Calculations on subsurface interstitial P under the Ni-terminated δ-Ni2Si(100) surface (axes b < a < c, 1.9 P atoms/nm², most stable site up to 2.15 Å deep) with r²SCAN+rVV10 on rescaled rev-vdW-DF2 geometries (remark: the same calculation in rev-vdW-DF2 missed its lab check on pure metals; a host atom moved far off its site) yield an energy difference ΔE with respect to P at the surface adsorption site of 1.14 eV.